DFT results

1. NiC$_{2}$N$_{2}$SeS (Cm): HSE (remark: doubtful: it includes the strain energy of another functional's geometry) formation energy referenced to the C2/m phases of NiC$_{2}$N$_{2}$S$_{2}$ and NiC$_{2}$N$_{2}$Se$_{2}$ 2.702 meV atom⁻¹